DFT results

IrNb3Pt2 [P4/mmm, no. 123], (110) facet, slab thickness = 4.0 Å; r²SCAN; mean nearest-neighbor separation: 2.659 Å; geometric slab thickness excluding atomic radii: 1.932 Å; smallest interatomic separation: 2.639 Å